Computed values

Task: estimate the ωB97M-V//r2SCAN+rVV10 result for ZrCp(NMe2)3 adsorbed on amorphous SiO2 with 4.1 OH per nm² (coverage 0.69 per nm², intact) (remark: the same calculation in r2SCAN+rVV10 missed its lab check; one small patch, and a learned potential made the glass; the surface is metastable, as it has a lower form; at best metastable, as a reacted form is lower in r2SCAN+rVV10).
Answer: adsorption energy E_ads (negative = exothermic) -1.31 eV